First-principles data

According to r2SCAN+rVV10, the etch step *TaCl3 + *Cl → TaCl4(g) (the Ta is an adatom, and takes Cl from the terrace) on Ta(110) with 4.9 Cl per nm² on its terrace (1.23 nm² cell) (remark: not checked against measurements; the product is barely a minimum) has an energy of reaction to the adsorbed products, desorption energy not included of 0.46 eV. According to LDA on r2SCAN+rVV10 geometries, Y in place of Al at the 180° domain wall on (11-20) in wurtzite AlN (the armchair inversion boundary, charge 0, one defect per 107 Å² of wall, wall moving held flat) (remark: not checked against measurements) has an Eb (wall step through the defect, easier direction) of 1.740 eV, an Eb (wall step through the defect, harder direction) of 1.740 eV, an overall migration barrier of the domain wall past the defect in the easier direction of 2.040 eV, an overall energy barrier for the domain wall to pass the defect, harder direction of 2.040 eV and a ΔE‡ for motion of the undefected domain wall, same area of wall of 1.946 eV. At the r2SCAN on r2SCAN+rVV10 geometries level, a C atom (in C2H6N; bonded to 3 H and N; one of 2 alike) of reacted Ta(NMe2)5 (split into C8H24N4Ta (on Mo) and C2H6N (on Mo)) on clean (110) surface of molybdenum (adsorbed at a surface density of 0.89 × 10¹⁴ per cm²) (remark: other products may be lower) shows a ground-state partial charge on C from Bader analysis of 0.35 e, a C Bader charge (core-hole state, incl. hole charge) of -0.77 e, a Bader electrons gained by the adsorbate upon core-hole creation (overestimates the charge transfer) of 0.65 and a range (max − min) of C 1s shifts over like atoms in the initial-state approximation of 0.06 eV. At the r2SCAN+rVV10 level, AlN in the flat-layer P6_3/mmc-type hexagonal structure (planarity imposed), 33.3% of cation sites occupied by Sc (on a wurtzite-phase (0001) template at +1% epitaxial strain, single quasirandom Al32Sc16N48 supercell) (remark: not checked against measurements) shows a relative energy with respect to the wurtzite film of 166.8 meV per formula unit. According to LDA, polar orthorhombic (Pca21) HfO2 with Ba on 3.12% of the cation sites and compensating vacancies on 1.56% of the O sites ((001) film at -2% biaxial strain, one quasi-random Hf31BaO63 cell, uniform polarization reversal with the polar and spacer layers swapping roles) (remark: the same calculation in r2SCAN+rVV10 missed its lab check; real films switch at far lower fields) has a forward intrinsic coercive field (maximum-slope estimate from the switching path) of 16.6 MV/cm and an intrinsic coercive field from the maximum slope of the switching path, backward of 14.1 MV/cm. According to ωB97M-V//ωB97X-D3(BJ), the gas-phase dissociative electron attachment e⁻ + SnMe3(CF3) → SnMe2(CF3) + CH3⁻ (remark: not checked against measurements) has a thermochemical threshold Eth(0 K) of 2.96 eV. At the r2SCAN+rVV10 level, Mo(NtBu)2(NMe2)2 adsorbed on amorphous SiO2 with 4.1 F per nm² (molecularly adsorbed at 0.69 per nm²) (remark: not checked against measurements; one small patch, and a learned potential made the glass; the surface is metastable, as it has a lower form) shows a binding energy to the surface (negative if bound) of -0.97 eV. According to ωB97X-D3(BJ), gaseous Mo(C2H4)(CO)3 (name: tricarbonyl(ethylene)molybdenum) has a zero point energy (ZPE) of 2.144 eV.